Computed values

When randomly distributed Al_Mo substitutional defects in Mo3Al (Pm-3n, no. 223) (Mo-site fraction 16%, overall site fraction 12.0/100, no phonons, direction-averaged) is calculated with r2SCAN + Kubo-Greenwood on PBEsol geometries (remark: not checked against measurements), the residual resistivity is 150 μΩ cm and the residual resistivity per defect concentration is 13 μΩ cm per % of sites.

When a Si dangling bond (backed by three O) near the interface of SiO2 on Si(111) (model 2) (1.2 Å into the amorphous SiO2 from interface 1) is calculated with HISS (remark: one site in one model; one charge is only metastable; a nearby site is lower; a lower state of another sort isn't counted; the same calculation in HSE06 missed its lab check), the transition level above valence band of Si (0/-1) is 1.96 eV.

When oxygen displaced off-center from the iridium lattice site in IrAl (Pm-3m, no. 221) is calculated with PBEsol + defect scattering theory (remark: not checked against measurements; spin-orbit coupling would change it), the residual resistivity in the dilute limit is 21.1 μΩ cm per at.%.

We ran RPBE on r2SCAN geometries on Ga substituting for Si (Ga(Si)) in TiSi2 (Fddd, no. 70) (remark: not checked against measurements) and found that its solution energy (against bulk Ga and bulk Si) is 0.52 eV.

When *CH3C(CH3)C(CH3)CH3 → *CH3C(CH2)C(CH3)CH3 + *H over Ru(10-15) is calculated with optB88-vdW//rev-vdW-DF2 (remark: the same calculation in rev-vdW-DF2 missed its lab check), the activation barrier from the adsorbed reactant is 0.23 eV and the energy of the transition state relative to the gas-phase reactant is -1.70 eV.

When an In atom (bonded to 6 O at 2.13 to 2.24 Å) in a-In-Ga-O (cation ratio In:Ga = 1:1) (quenched sample no. 1, free of defects) is calculated with r²SCAN (remark: such values missed their lab check, which had only other elements; a learned potential made the glass), the quadrupole coupling C_Q of ¹¹⁵In is -63 MHz and the field-gradient asymmetry η is 0.84.

When the reaction O-H* + Ru(PhEt)(Et-chd) → O-Ru(Et-chd)(PhEt·H)* (Ru(PhEt)(Et-chd) = (1-ethyl-1,4-cyclohexadiene)(ethylbenzene)ruthenium) on a-SiO2 with an OH site density of 4.1 sites/nm² (cell footprint 1.45 nm²) is calculated with optB88-vdW//r2SCAN+rVV10 (remark: r2SCAN+rVV10 missed its lab check on barriers; a lower path may exist; an approximate top, which may be no true saddle; one patch of a glass that a learned potential made; the slab has a lower form), the transition-state energy (relative to the separated reactants) is -0.38 eV.

When the reaction MoF5* + B* → MoF4* + BF* on Mo(110) is calculated with harmonic transition-state theory on rev-vdW-DF2 (remark: this method missed its lab check on barriers; a lower path, on which other bonds change too, may exist), the log10 of the forward rate constant in s⁻¹ (200 °C, per site at unit coverages) is 1.1, the log10 of the forward rate constant in s⁻¹ (300 °C, per site at unit coverages) is 3.3, the log10 of the forward rate constant in s⁻¹ (400 °C, per site at unit coverages) is 4.8 and the log10 of the backward rate constant in s⁻¹ (300 °C, per site at unit coverages) is -6.0.